Calculated properties

When RuAl (CsCl prototype), Σ5 (210)[001] symmetric tilt GB, Cl on Ru site (one solute atom per 1.19 nm²) is calculated with RPBE (remark: not checked against measurements), the E_seg,min (from a substitutional site in bulk RuAl, negative if bound) is -1.21 eV.